| Formula | Space group | Method | Theoretical smallest direct gap [eV] |
|---|---|---|---|
| Sc2ZnSnN4 | Pm | HSE06 | 2.104 |